DFT (PBE) gives rocksalt HfN [#225] a DOS within ~0.2 eV of EF of 0.299 states/eV per atom and a mean Fermi velocity ⟨vF⟩ of 11.00 10⁵ m/s.